crystal	symmetry	method	result
La-Ru-In compound La2RuIn	Cmcm	DFT-r2SCAN	formation energy from the elements -0.43 eV per atom
Cr4GaGeC2	P-6m2	DFT-r2SCAN	Cr 3d orbital occupancy per atom 5.0; Cr 3d-band center vs. E_F (occupied states) -2.70 eV; Ga 4s orbital occupancy per atom 1.2; Ga 4s-band center vs. E_F (occupied states) -6.44 eV; Ga 4p orbital occupancy per atom 2.2; Ga 4p-band center vs. E_F (occupied states) -3.39 eV
Ag2CuSbTe4	I-42m	r²SCAN+rVV10	N_4d(E_F) of Ag in states/(eV·Ag atom) 0.099; N_3d(E_F) of Cu in states/(eV·Cu atom) 0.22; N_5s(E_F) of Sb in states/(eV·Sb atom) 0.16; N_5p(E_F) of Sb in states/(eV·Sb atom) 0.067; N_5s(E_F) of Te in states/(eV·Te atom) 0.008; N_5p(E_F) of Te in states/(eV·Te atom) 0.45
LaRhIrSnP	P4/nmm	DFT-r2SCAN	unscreened plasma frequency 3.69 eV; v_F,rms 5.36 ×10⁵ m/s; product of resistivity and mean free path 20.3 ×10⁻¹⁶ Ω m²; lowest plasma frequency ω_p 2.93 eV; ω_p,max 4.02 eV; ρλ along the most favorable axis 17.0 ×10⁻¹⁶ Ω m²